1. MgCd3S3Se in Cm: r2SCAN meta-GGA formation energy -1.01 eV atom⁻¹